- ilmenite CdSnO<sub>3</sub>(0001) surface (space group R-3, rhombohedral), 20.0 Å film: PBEsol CBM depth below vacuum 5.08 eV